Computed values

At the r2SCAN with HSE06's shift level, SiAlO$_x$N$_y$ glass (Si:Al = 82:18, O:N = 35:65) (remark: a learned potential made the glass) shows a calculated optical band gap E$_g$ from the Tauc plot of 4.85 eV and a n at 633 nm of 1.883.
According to r2SCAN with HSE06's shift, Al$_{0.39}$Ba$_{0.25}$Zr$_{0.2}$Si$_{0.16}$O$_{1.555}$ glass (remark: a learned potential made the glass) has a calculated optical band gap E$_g$ from the Tauc plot of 5.59 eV and a n at 633 nm of 1.764.
According to r2SCAN with HSE06's shift, amorphous Zr75Ba25 oxynitride with 13% N (remark: a learned potential made the glass) has a calculated optical band gap E$_g$ from the Tauc plot of 3.90 eV and a n at 633 nm of 2.168.
At the r2SCAN with HSE06's shift level, Zr$_{0.63}$Si$_{0.29}$Y$_{0.08}$O$_{1.96}$ glass (remark: a learned potential made the glass) shows a calculated optical band gap E$_g$ from the Tauc plot of 5.35 eV and a n at 633 nm of 1.968.
At the r2SCAN with HSE06's shift level, amorphous Hf74La18Si8 oxide (remark: a learned potential made the glass) shows a calculated optical band gap E$_g$ from the Tauc plot of 5.52 eV and a n at 633 nm of 2.044.
According to r2SCAN with HSE06's shift, Hf$_{0.56}$Al$_{0.2}$Zr$_{0.17}$Nb$_{0.07}$O$_{1.935}$ glass (remark: a learned potential made the glass) has a calculated optical band gap E$_g$ from the Tauc plot of 4.94 eV and a n at 633 nm of 2.053.
At the r2SCAN with HSE06's shift level, amorphous Sb39Si21Te40 (remark: a learned potential made the glass; this method failed a lab check: Tauc gap, between like materials) shows a calculated optical band gap E$_g$ from the Tauc plot of 0.700 eV.
At the r2SCAN with HSE06's shift level, amorphous Al66Hf23Zr11 oxide (remark: a learned potential made the glass) shows a calculated optical band gap E$_g$ from the Tauc plot of 5.62 eV and a n at 633 nm of 1.847.
At the r2SCAN with HSE06's shift level, Ge$_{0.5}$Te$_{0.34}$S$_{0.16}$ glass (remark: a learned potential made the glass; this method failed a lab check: Tauc gap, between like materials) shows a calculated optical band gap E$_g$ from the Tauc plot of 0.461 eV.
At the r2SCAN with HSE06's shift level, Ge$_{0.2}$As$_{0.26}$Se$_{0.54}$ glass (remark: a learned potential made the glass; this method failed a lab check: Tauc gap, between like materials) shows a calculated optical band gap E$_g$ from the Tauc plot of 1.50 eV.
According to r2SCAN with HSE06's shift, ZrSiO$_x$N$_y$ glass (Zr:Si = 80:20, O:N = 87:13) (remark: a learned potential made the glass) has a calculated optical band gap E$_g$ from the Tauc plot of 4.16 eV and a n at 633 nm of 2.168.
At the r2SCAN with HSE06's shift level, amorphous Ti74La26 oxide (remark: a learned potential made the glass) shows a calculated optical band gap E$_g$ from the Tauc plot of 4.28 eV and a n at 633 nm of 2.265.
At the r2SCAN with HSE06's shift level, Ge$_{0.23}$Sb$_{0.11}$S$_{0.66}$ glass (remark: a learned potential made the glass; this method failed a lab check: Tauc gap, between like materials) shows a calculated optical band gap E$_g$ from the Tauc plot of 2.51 eV.
At the r2SCAN with HSE06's shift level, B$_{0.6}$Si$_{0.3}$Zr$_{0.1}$O$_{1.7}$ glass (remark: a learned potential made the glass) shows a calculated optical band gap E$_g$ from the Tauc plot of 6.25 eV and a n at 633 nm of 1.529.
At the r2SCAN with HSE06's shift level, Al$_{0.66}$Ca$_{0.34}$O$_{1.33}$ glass (remark: a learned potential made the glass) shows a calculated optical band gap E$_g$ from the Tauc plot of 5.48 eV and a n at 633 nm of 1.678.
At the r2SCAN with HSE06's shift level, As$_{0.07}$Se$_{0.93}$ glass (remark: a learned potential made the glass; this method failed a lab check: Tauc gap, between like materials) shows a calculated optical band gap E$_g$ from the Tauc plot of 1.53 eV.